Simulation summary

cubic boron nitride(110) surface, t_film = 6.4 Å / r²SCAN / calculated E_g 2.82 eV [experimental value: bulk BN (zincblende, F-43m): band gap 6.3 eV (single crystal, indirect, band edge emission)]
AlBiV(0001) surface (P3_112, #151), t_film = 12.1 Å / vdW-DF-cx (remark: doubtful) / work function φ 3.88 eV
AlGaNP (P3m1, #156), neutral Cu_i, 36 atoms per supercell, pure elements as reference / LDA (remark: doubtful: it includes the strain energy of another functional's geometry) / energy of formation 1.14 eV
HfWCN (P3m1), neutral N vacancy, 36-atom cell / r²SCAN / mean radial shift ⟨Δr⟩ of the defect's first neighbours (negative if inward) 0.028 Å / greatest distance moved by any host atom 0.035 Å